Formula	Symmetry	Case	Theory	Remark	Result
Mg₄B₆O₁₂S	I4̄3m	-	HSE06	-	theoretical E_gap 7.31 eV
Pd₂Rh₂SrBa₄Ge₄H₅F	Imm2	-	r2SCAN	-	current spin polarisation (positive for majority spin) 0.00 %; smallest principal plasma frequency 0.05 eV; largest principal value of the plasma frequency tensor 3.08 eV; resistivity–mean free path product 31.9 10⁻¹⁶ Ω m²; resistivity × electron MFP, best axis 21.1 10⁻¹⁶ Ω m²; v_F (rms) 3.62 10⁵ m/s
Ti₈Ga₂GeO₂₁	Imm2	-	B3LYP	-	theoretical E_gap 4.95 eV
Nb₃TiY₂N₈ (203)	Cm	-	r2SCAN	-	surface formation energy 1.60 J/m^2
NiY₂GeO₆	P2₁/c	-	r2SCAN+U	-	maximum local magnetic moment 1.69 μ_B; μ_0M 0.00 T; min(E_non-FM) − E_FM -2 meV per magnetic atom
VHfO₃	Cmcm	-	Boltzmann equation in r2SCAN+U	without scattering by spins	κ_L,max/κ_L,min at room temperature from the r²SCAN+U phonon BTE 2.29; smallest principal value of the lattice thermal conductivity tensor at room temperature from the Boltzmann transport equation with r²SCAN+U 11.65 W/mK; average lattice thermal conductivity at room temperature (r2SCAN+U) 19.9 W/mK
BiCa₄SrLiS₂F₁₀	I4mm	-	r2SCAN+rVV10	-	net spin moment 0.00 μ_B/atom
CuBe	P213	-	r2SCAN	-	net spin moment 0.00 μ_B/atom
TaSnInO₆	P4₂nm	temperature: 300	Boltzmann equation in the hybrid HSE06	-	orientationally averaged κ_ph at room temperature from the BTE with HSE06 force constants 16.36 W/mK; lowest directional lattice thermal conductivity at room temperature from the Boltzmann transport equation with HSE06 16.10 W/mK; max-to-min anisotropy ratio of the phonon thermal conductivity at room temperature from HSE06 BTE calculations 1.05; average fractional linewidth Γ/ω at room temperature from the HSE06 phonon BTE 1.45 %; off-diagonal share of the lattice thermal conductivity at room temperature in an HSE06 BTE calculation 3.60 %
RbBC₄N₄	I4₁/a	-	r2SCAN	-	average volume per atom 18.6 Å3/atom
Ta₂H₃	Fdd2	spin-orbit: if heavy	Eliashberg theory (on r2SCAN's linear response, with PBEsol's spin-orbit correction)	-	clean-limit coherence length (r2SCAN, with any SOC correction) 34 nm; superconducting gap variation across the Fermi surface (r2SCAN, SOC-corrected where applicable) 50 %; λ_ep⟨(ħω)²⟩ in r²SCAN, including any correction for spin–orbit coupling 2987 meV²
Be₃Pd₂Zr	P6/mmm	-	isotropic Eliashberg theory in r2SCAN	-	T_c obtained from the isotropic Eliashberg equations with the r²SCAN functional 20.4 K